DFT results

With r²SCAN-D4/SMD//B3LYP-D4, we obtain for the aqueous cleavage of the Si-O bond of Si(OSiH3)2(OH)-OSiH3 (a cluster model of SiO2) by water (helped by H3PO4) (3 further explicit waters, etchant at 1 mol/L, associative path) (remark: this method missed its lab check) a Gibbs energy of the reactant complex relative to the separated reactants (25 °C) of 31.9 kJ/mol.
Calculations on cyclo[CH(O)CH2CH2CHCHCH2CH2CH]* → cyclo[CCH(O)CH2CH2CHCHCH2CH2]* + H* on Rh(100) with r²SCAN+rVV10//rev-vdW-DF2 (remark: the same calculation in rev-vdW-DF2 missed its lab check) yield an activation barrier from the adsorbed reactant of 0.07 eV.